Computed values

According to r2SCAN molecular dynamics, one impact of a neutral 6.8 eV Xe atom on bare (111) face of Pt (30° off-normal incidence, aimed along a line 0.92 Å from one top-layer Pt atom and 1.86 Å from another, substrate temperature 0 K) (remark: not checked against measurements; one trajectory, not a mean) has a kinetic energy of the reflected xenon atom of 2.45 eV, an energy ratio E<sub>1</sub>/E<sub>0</sub> of the scattered Xe projectile of 36.0 %, an exit angle of the scattered Xe from the surface normal of 37 deg and an angular deflection of the scattered xenon from its initial direction of 115 deg.